DFT results

| Formula | Space group | System | Method | Remark | Result |
|---|---|---|---|---|---|
| AuZn8Sb16F63 | Cm | - | HSE06 | - | computed energy gap including spin-orbit interaction 2.99 eV |
| orthorhombic cesium lead chloride | Pnma | - | DD-r²SCANH with spin-orbit coupling | - | computed electronic band gap 3.02 eV |
| Tl3CdBr2Cl3 | C2/m | (40-3) surface | r²SCAN+rVV10 | - | γ_surf 0.24 J m⁻² |
| MoAgNaO4 | Imma | - | r2SCAN | - | average volume per atom 13.8 Å³/atom |
| V2TeO7 | P213 | - | HSE06 | - | computed electronic band gap 2.44 eV |
| GaScSiO5 | Pnma | - | HSE06 | - | computed Eg (direct) 5.80 eV |
| Y2O7Se2 | I4/m | - | r2SCAN | - | modulus of elasticity in shear 14 GPa; Young's modulus of elasticity 34 GPa |
| Y5Ge3 | P63/mcm | - | r²SCAN+rVV10 | - | average volume per atom 24.9 Å³/atom |
| Zn16Ca7GeSb16 | C2/m | (20-1)-oriented surface | r2SCAN | - | γ_surf 0.45 J m⁻² |
| Cu8GdLiSb6F48 | Fm-3m | - | r2SCAN | - | incompressibility 44 GPa |
| Mn8Ge | I4/mmm | - | r2SCAN | the magnetic order is undecided | largest atom-resolved magnetic moment 3.70 μ_B; saturation magnetization 0.00 T; magnitude of the spin polarisation of the Fermi-level density of states 0.00 % |
| Nb2Ni8InBi2 | I4/mmm | - | r2SCAN | - | density 9.32 g/cc; cohesive energy Ec 4.52 eV/atom; electronic density of states at the Fermi level N(EF) 0.427 per eV per atom |
| Sc4InN3 | P63/mmc | - | r2SCAN | - | modulus of elasticity in shear 105 GPa; Young's modulus of elasticity 253 GPa |
| Ti10Ge3Si3 | P-62m | - | r2SCAN | - | density 5.17 g/cc; energy relative to competing phases 2 meV atom⁻¹; cohesive energy Ec 5.30 eV/atom; electronic density of states at the Fermi level N(EF) 0.51 per eV per atom |
| Sn4SrS5 | I4/m | - | r²SCAN+rVV10 | - | total magnetic moment per atom 0.00 μ_B/atom |
| Sb2TeS2 | R3m | - | r²SCAN+rVV10 | - | density 5.36 g/cc; energy relative to competing phases 45 meV atom⁻¹; cohesive energy Ec 3.04 eV/atom |